DFT results

triclinic Rh3MgY4O12 [P-1, No. 2] was studied in r²SCAN, where its nearest-neighbour Rh–O distance equals 2.01 Å, its nearest-neighbour Mg–O distance equals 2.03 Å and its nearest-neighbour Y–O distance equals 2.21 Å.
Within r²SCAN, rhombohedral In6Ca13F43 [R3, No. 146] is found to have an avg. Bader vol. (Ca) of 11.4 Å^3, an avg. Bader vol. (In) of 10.8 Å^3 and an avg. Bader vol. (F) of 12.8 Å^3.